When KFeO3 (space group Pm-3m) is calculated with HSE06, the density of states within about 0.2 eV of the Fermi energy is 0.261 states/eV per atom, the spin polarization P close to the Fermi level is -50.64 %, the G_VRH is 85.58 GPa, the polycrystalline Young's modulus (Hill) is 207.5 GPa, the C11 is 234.3 GPa and the C44 is 85.60 GPa.